Relaxed structures from a DFT study of these cases:
- tetrakis(ethylmethylamido)hafnium adsorbed on hydroxylated wurtzite ZnO(0001), with 5.6 bridging OH per nm²
- the reaction O-H* + Hf(NEtMe)4 → O-Hf(NEtMe)3* + HNEtMe (Hf(NEtMe)4 = tetrakis(ethylmethylamido)hafnium) on hydroxylated wurtzite ZnO(0001), with 5.6 bridging OH per nm²
- the reaction Hf(NEtMe)4 → Hf(NEtMe)3* + NEtMe* (with further changes of bonds; Hf(NEtMe)4 = tetrakis(ethylmethylamido)hafnium) on hydroxylated wurtzite ZnO(0001), with 5.6 bridging OH per nm²

They can include metastable forms and reference structures, such as a clean host or a free molecule. Learned potentials proposed many of the starting structures, and made any amorphous part.

A slab (C9H35HfN3O54Zn48), relaxed in r2SCAN+rVV10 with the first 54 atoms held:
150
Lattice="11.174 0 0 -5.587 9.677 0 0 0 35" pbc="T T F"
H 0.863 1.576 6
H 6.45 1.576 6
H 0.863 4.802 6
H 6.45 4.802 6
H 0.863 8.027 6
H 6.45 8.027 6
O 0.86 1.577 6.964
O 6.447 1.577 6.964
O 3.672 3.197 6.997
O 9.259 3.197 6.997
O 0.86 4.803 6.964
O 6.447 4.803 6.964
O -1.915 6.423 6.997
O 3.672 6.423 6.997
O 0.86 8.028 6.964
O 6.447 8.029 6.964
O -1.915 9.648 6.997
O 3.672 9.648 6.997
Zn 4.475 1.585 7.592
Zn 10.062 1.585 7.592
Zn 1.898 3.19 7.626
Zn 7.486 3.19 7.626
Zn -1.112 4.81 7.592
Zn 4.475 4.81 7.592
Zn -3.688 6.416 7.626
Zn 1.898 6.416 7.626
Zn -1.112 8.036 7.592
Zn 4.475 8.036 7.592
Zn -3.688 9.642 7.626
Zn 1.898 9.642 7.626
O 4.606 1.587 9.586
O 10.193 1.587 9.586
O 1.752 3.179 9.559
O 7.339 3.179 9.559
O -0.981 4.812 9.586
O 4.606 4.812 9.586
O 1.752 6.405 9.559
O 7.339 6.405 9.559
O -0.981 8.038 9.586
O 4.606 8.038 9.586
O -3.836 9.63 9.559
O 1.752 9.63 9.559
Zn 3.638 3.2 10.166
Zn 9.225 3.2 10.166
Zn -1.949 6.425 10.166
Zn 3.638 6.425 10.166
Zn -1.949 9.651 10.166
Zn 3.638 9.651 10.166
Zn 0.864 1.565 10.272
Zn 6.451 1.565 10.272
Zn 0.864 4.791 10.272
Zn 6.451 4.79 10.272
Zn 0.864 8.016 10.272
Zn 6.451 8.016 10.272
O 9.184 3.143 12.138
O 3.574 3.2 12.137
O -1.978 6.396 12.119
O 3.607 6.45 12.141
O -2 9.619 12.135
O 3.621 9.671 12.127
O 0.894 1.575 12.243
O 6.423 1.605 12.2
O 0.908 4.823 12.237
O 6.453 4.788 12.215
O 0.872 8.036 12.225
O 6.472 8.006 12.241
Zn 4.528 1.576 12.704
Zn -1.024 4.769 12.654
Zn 4.548 4.811 12.702
Zn -1.039 8.012 12.712
Zn 4.56 8.066 12.733
Zn 7.376 0.011 12.842
Zn 10.174 1.569 12.812
Zn 7.361 3.182 12.93
Zn 1.804 6.449 12.925
Zn 7.39 6.373 12.901
Zn -3.805 9.63 12.948
Zn 1.775 3.191 12.96
O 4.44 1.548 14.631
O -1.011 4.706 14.57
O 4.489 4.837 14.631
O -1.047 7.94 14.658
O 4.558 8.128 14.68
O 7.339 0.088 14.783
O 10.242 1.542 14.759
O 7.344 3.178 14.902
O 7.441 6.294 14.891
O 1.754 3.255 14.992
O 1.818 6.544 14.974
O -3.798 9.542 14.956
Zn 9.239 3.143 15.31
Zn 3.687 3.201 15.337
Zn -1.842 6.3 15.348
Zn -1.876 9.576 15.347
Zn 0.738 4.928 15.403
Zn 3.752 6.482 15.358
Zn 6.371 7.871 15.372
Zn 0.762 8.197 15.386
Zn 3.606 9.674 15.445
Zn 6.234 1.597 15.567
Zn 6.254 4.749 15.595
Zn 0.827 1.566 15.666
O 5.243 3.16 16.661
O 5.371 6.44 16.658
O -0.243 9.554 16.661
O -0.502 5.866 16.829
O -1.091 3.273 17.11
O 9.162 0.102 17.341
H -0.952 4.228 17.283
H 1.823 3.885 17.354
H -0.245 6.487 17.518
H 5.902 8.884 17.485
H 5.2 3.138 17.621
H 7.873 4.366 17.618
H 5.296 6.53 17.613
H -3.5 9.171 17.566
H -0.22 9.597 17.622
N 0.845 1.242 17.661
C -4.488 9.501 17.936
H 2.891 1.693 17.984
Hf 9.764 1.593 18.314
C 1.897 1.975 18.384
C 1.781 3.488 18.373
C 7.652 4.041 18.653
N 7.98 2.647 18.823
H 0.85 3.835 18.823
H 6.569 4.202 18.79
H 2.61 3.923 18.936
H -4.509 9.301 19.015
H 6.009 1.874 19.073
H 1.895 1.637 19.432
H -1.705 4.91 19.446
H -3.082 6.023 19.454
C 6.99 1.934 19.592
C -2.784 4.98 19.607
H 7.311 0.903 19.775
H 4.314 8.583 19.942
N 10.22 0.948 20.217
H 6.788 2.383 20.579
H 8.188 4.71 20.647
H -0.376 2.892 20.669
C 4.539 9.285 20.749
C -0.536 1.935 21.19
H 5.482 8.963 21.225
H 3.748 9.174 21.506
H 0.446 1.662 21.62
H 8.679 2.468 21.927
C 9.651 2.18 22.33
H 9.517 1.284 22.939
H -1.168 2.977 22.987

A slab (C12H44HfN4O54Zn48), relaxed in r2SCAN+rVV10 with the first 54 atoms held:
163
Lattice="11.174 0 0 -5.587 9.677 0 0 0 35" pbc="T T F"
H 0.863 1.576 6
H 6.45 1.576 6
H 0.863 4.802 6
H 6.45 4.802 6
H 0.863 8.027 6
H 6.45 8.027 6
O 0.86 1.577 6.964
O 6.447 1.577 6.964
O 3.672 3.197 6.997
O 9.259 3.197 6.997
O 0.86 4.803 6.964
O 6.447 4.803 6.964
O -1.915 6.423 6.997
O 3.672 6.423 6.997
O 0.86 8.028 6.964
O 6.447 8.029 6.964
O -1.915 9.648 6.997
O 3.672 9.648 6.997
Zn 4.475 1.585 7.592
Zn 10.062 1.585 7.592
Zn 1.898 3.19 7.626
Zn 7.486 3.19 7.626
Zn -1.112 4.81 7.592
Zn 4.475 4.81 7.592
Zn -3.688 6.416 7.626
Zn 1.898 6.416 7.626
Zn -1.112 8.036 7.592
Zn 4.475 8.036 7.592
Zn -3.688 9.642 7.626
Zn 1.898 9.642 7.626
O 4.606 1.587 9.586
O 10.193 1.587 9.586
O 1.752 3.179 9.559
O 7.339 3.179 9.559
O -0.981 4.812 9.586
O 4.606 4.812 9.586
O 1.752 6.405 9.559
O 7.339 6.405 9.559
O -0.981 8.038 9.586
O 4.606 8.038 9.586
O -3.836 9.63 9.559
O 1.752 9.63 9.559
Zn 3.638 3.2 10.166
Zn 9.225 3.2 10.166
Zn -1.949 6.425 10.166
Zn 3.638 6.425 10.166
Zn -1.949 9.651 10.166
Zn 3.638 9.651 10.166
Zn 0.864 1.565 10.272
Zn 6.451 1.565 10.272
Zn 0.864 4.791 10.272
Zn 6.451 4.79 10.272
Zn 0.864 8.016 10.272
Zn 6.451 8.016 10.272
O 3.592 0.006 12.134
O 9.234 3.19 12.125
O 3.628 6.374 12.114
O 3.62 9.589 12.14
O 0.867 1.566 12.215
O 6.491 1.563 12.242
O 3.632 3.203 12.151
O 0.836 4.765 12.172
O 6.48 4.84 12.232
O -2 6.449 12.176
O 0.802 8.045 12.212
O 6.478 8.037 12.261
Zn 10.143 1.552 12.718
Zn 1.764 6.388 12.73
Zn 4.568 7.972 12.747
Zn 4.568 1.581 12.751
Zn 7.413 3.222 12.839
Zn -1.029 4.829 12.765
Zn 4.591 4.798 12.803
Zn -1.091 8.082 12.798
Zn 1.776 3.197 12.876
Zn 1.808 9.591 12.881
Zn 7.371 6.428 13.009
Zn -3.786 9.672 12.955
O 1.684 6.372 14.627
O 10.08 1.468 14.655
O 4.662 1.598 14.705
O -1.034 4.852 14.691
O 4.522 7.81 14.692
O 1.767 3.219 14.817
O 7.493 3.221 14.806
O 4.651 4.779 14.762
O -1.155 8.22 14.77
O 1.791 0.068 14.945
O 1.819 9.474 14.909
O 7.358 6.468 15.071
Zn 6.543 1.56 15.212
Zn -1.781 3.183 15.319
Zn 3.646 3.161 15.289
Zn 3.504 6.278 15.342
Zn 0.698 7.875 15.286
Zn -1.857 6.468 15.389
Zn 3.733 9.494 15.371
Zn 0.708 1.656 15.495
Zn 6.323 8.136 15.452
Zn 6.419 4.693 15.621
Zn 3.686 0.166 15.658
Zn 0.822 4.836 15.692
O -0.197 3.11 16.681
O -0.2 6.494 16.659
O 5.203 9.337 16.749
O 2.623 5.5 16.954
O 6.709 1.565 17.155
O 3.766 3.255 17.238
H 3.358 4.163 17.34
H -2.745 5.104 17.436
H 6.928 0.679 17.455
H 8.285 3.339 17.511
H 2.083 1.667 17.624
H -0.318 2.976 17.625
N 6.46 4.325 17.646
H 2.332 6.097 17.649
H -0.28 6.604 17.61
N 3.847 0.554 17.697
H 5.04 9.124 17.672
H -3.763 9.597 17.666
C 7.904 4.27 17.945
H 4.862 5.689 17.869
H 6.471 6.452 17.854
H -0.265 8.744 17.925
H -1.928 8.123 17.988
C 2.427 0.736 18.089
C 5.897 5.572 18.198
H 2.076 8.807 18.258
C -1.273 8.964 18.279
Hf 5.226 2.415 18.408
H 8.26 1.412 19.028
H 2.587 3.925 19.15
H 5.894 5.593 19.292
C 2.337 8.986 19.311
C 8.292 4.315 19.418
H 3.386 8.698 19.434
H -1.233 8.985 19.372
H -1.802 4.18 19.522
C 2.136 0.804 19.585
C 7.709 0.775 19.728
H 1.082 1.056 19.736
N 6.323 1.212 19.816
H 8.034 5.268 19.882
H 1.737 8.302 19.914
H 7.794 3.518 19.975
C 3.17 4.172 20.035
H 3.332 5.267 20.044
H 2.74 1.57 20.075
N 4.428 3.443 20.064
H -3.27 9.527 20.084
H 8.198 0.91 20.709
H 2.539 3.942 20.904
C 5.741 0.692 21.038
H 4.696 0.991 21.121
H 0.184 9.269 21.093
H 6.095 3.227 21.279
C 5.158 3.784 21.28
H 5.431 4.856 21.264
H 6.264 1.059 21.938
H 4.014 2.509 22.625
C 4.426 3.519 22.598
H 3.61 4.222 22.771
H 5.124 3.621 23.432

A slab (H12O54Zn48), relaxed in r2SCAN+rVV10 with the first 54 atoms held:
114
Lattice="11.174 0 0 -5.587 9.677 0 0 0 35" pbc="T T F"
H 0.863 1.576 6
H 6.45 1.576 6
H 0.863 4.802 6
H 6.45 4.802 6
H 0.863 8.027 6
H 6.45 8.027 6
O 0.86 1.577 6.964
O 6.447 1.577 6.964
O 3.672 3.197 6.997
O 9.259 3.197 6.997
O 0.86 4.803 6.964
O 6.447 4.803 6.964
O -1.915 6.423 6.997
O 3.672 6.423 6.997
O 0.86 8.028 6.964
O 6.447 8.029 6.964
O -1.915 9.648 6.997
O 3.672 9.648 6.997
Zn 4.475 1.585 7.592
Zn 10.062 1.585 7.592
Zn 1.898 3.19 7.626
Zn 7.486 3.19 7.626
Zn -1.112 4.81 7.592
Zn 4.475 4.81 7.592
Zn -3.688 6.416 7.626
Zn 1.898 6.416 7.626
Zn -1.112 8.036 7.592
Zn 4.475 8.036 7.592
Zn -3.688 9.642 7.626
Zn 1.898 9.642 7.626
O 4.606 1.587 9.586
O 10.193 1.587 9.586
O 1.752 3.179 9.559
O 7.339 3.179 9.559
O -0.981 4.812 9.586
O 4.606 4.812 9.586
O 1.752 6.405 9.559
O 7.339 6.405 9.559
O -0.981 8.038 9.586
O 4.606 8.038 9.586
O -3.836 9.63 9.559
O 1.752 9.63 9.559
Zn 3.638 3.2 10.166
Zn 9.225 3.2 10.166
Zn -1.949 6.425 10.166
Zn 3.638 6.425 10.166
Zn -1.949 9.651 10.166
Zn 3.638 9.651 10.166
Zn 0.864 1.565 10.272
Zn 6.451 1.565 10.272
Zn 0.864 4.791 10.272
Zn 6.451 4.79 10.272
Zn 0.864 8.016 10.272
Zn 6.451 8.016 10.272
O 3.643 3.195 12.134
O 9.253 3.197 12.11
O 3.601 6.43 12.126
O 3.588 9.612 12.15
O 3.627 0.029 12.171
O 0.864 1.596 12.192
O 6.484 1.562 12.225
O 0.852 4.743 12.203
O 6.491 4.835 12.218
O -1.991 6.389 12.17
O 0.854 8.039 12.206
O 6.411 8 12.262
Zn 10.136 1.56 12.731
Zn 4.573 4.824 12.695
Zn -1.043 8.023 12.664
Zn 4.624 1.656 12.816
Zn 7.434 3.193 12.809
Zn 1.749 6.377 12.796
Zn -3.849 9.656 12.797
Zn 1.819 3.174 12.928
Zn -1.012 4.775 12.854
Zn 4.498 8.023 12.854
Zn 7.38 6.426 12.976
Zn 1.786 9.623 12.968
O 10.165 1.486 14.638
O 4.643 4.889 14.617
O -1.128 8.094 14.621
O 7.527 3.256 14.733
O 1.644 6.338 14.722
O 4.695 1.653 14.833
O -1.01 4.773 14.798
O 4.407 7.954 14.84
O -3.816 9.676 14.784
Zn 3.65 0.098 14.926
O 1.929 3.081 14.858
O 1.689 9.545 14.947
O 7.362 6.485 15.078
Zn 6.434 4.733 15.339
Zn 3.492 6.299 15.318
Zn -1.822 6.422 15.397
Zn 0.703 7.912 15.36
Zn 6.286 8.146 15.425
Zn 0.749 1.592 15.514
Zn 9.365 3.073 15.509
Zn 3.778 3.355 15.549
Zn 9.231 0.034 15.583
Zn 6.591 1.717 15.587
Zn 0.887 4.692 15.666
O -0.051 3.132 16.739
O 5.599 3.374 16.707
O 2.817 4.946 16.721
O 5.514 9.509 16.749
O 8.327 1.574 16.754
O -0.278 6.728 16.75
H 8.356 1.604 17.714
H -0.085 3.059 17.696
H 5.613 3.499 17.659
H 2.906 5.049 17.672
H -0.401 6.969 17.672
H 5.536 9.449 17.707
